With r2SCAN meta-GGA, we obtain for AgFePdPt [P4mm, no. 99] a worst-axis ρ0λ of 11.6 ×10⁻¹⁶ Ω m² and a transport spin polarization Pt of 49 %.